With r²SCAN+rVV10, we obtain for monoclinic SnSe3 (P21/m) a net spin moment of 0.00 μB per atom. With r²SCAN, we obtain for tetragonal HfSc2N3 (I4/mmm) a fraction of the positive contribution to thermal expansion canceled by modes with negative Grüneisen parameters at 300 K (r2SCAN) of 0.00 %, an αV/3 at 300 K (r2SCAN, full QHA) of 6.8 10⁻⁶/K and a mean thermal pressure coefficient over 300–1000 K (r2SCAN) of 5.54 MPa/K. With Ziman's formula (on r²SCAN's electron-phonon coupling, with PBEsol's spin-orbit correction), we obtain for tetragonal TaTi4C4 (I4/m) a phonon-limited TCR at 300 K (r2SCAN, including any SOC correction) of 0.475 % per K. Calculations on monoclinic CoSrF5 (P21/c) with r²SCAN+U yield a theoretical electronic band gap of 2.49 eV.